Calculations on MgAgAl [Imma] with r²SCAN yield a free-carrier plasma frequency of 5.46 eV, a root mean square (RMS) electron velocity on the Fermi surface of 10.1 ×10⁵ m/s, an interconnect figure of merit ρλ of 17.4 ×10⁻¹⁶ Ω m², an ωp,min of 5.36 eV, a Drude plasma energy (maximum over directions) of 5.64 eV and an electrical resistivity times electron mean free path (ρ·λ) for transport along the best axis of 15.9 ×10⁻¹⁶ Ω m².